SiO2-covered Ge(001), O atom (bonded to 1 P at 1.61 Å and 1 Si at 1.64 Å with an angle of 140°; bonded to the added P; 0.8 Å into the amorphous SiO2 from the interface) at a Ge dangling bond (backed by two Ge and one O) with P in place of the Ge (charge 0; 0.6 Å into the Ge from the interface) in a stack by PBEsol ΔSCF on HSE06 geometries (remark: atoms' shifts narrowly missed their lab check; one small model of the interface) → O 1s core-level shift relative to the same atom in the defect-free structure 0.93 eV, initial-state component of the O 1s CLS vs. the same atom in the defect-free cell 0.96 eV, screening part of the defect-induced O 1s core-level shift (same atom, with vs. without the defect) -0.03 eV